DFT results

According to DFT-PBEsol, Ni3Al in Pm-3m (L12 structure, in shear on (111) along [-1-12], other stresses relaxed) (remark: past the first instability in PBEsol) has an effective elastic constant of the slowest sound wave at shear strain γ = 17.5% of -10.2 GPa, an effective elastic constant of the slowest sound wave at shear strain γ = 21% of -19.0 GPa and an effective elastic constant of the slowest sound wave at shear strain γ = 24.5% of -25.7 GPa.

At the DFT-r2SCAN level, RuSi (ruthenium silicide) in Pm-3m (in compression along [111], other stresses relaxed) shows a lowest elastic wave modulus when strained 8% in compression of 99.3 GPa and a lowest elastic wave modulus when strained 10% in compression of 94.4 GPa.

At the DFT-r2SCAN level, Al in Fm-3m (under a constant hydrostatic pressure of 8 GPa, in tension along [111], other stresses relaxed, stress and strain counted from the hydrostatic state) (remark: past the first instability in r2SCAN) shows a minimum eigenvalue of the acoustic tensor at 17.5% tensile strain of 4.2 GPa.

According to DFT-r2SCAN, NbAl$_3$ intermetallic in I4/mmm (D022 structure, in shear on (001) along [110], other stresses relaxed) (remark: past the first instability in r2SCAN) has an effective elastic constant of the slowest sound wave at shear strain γ = 21% of 24.8 GPa.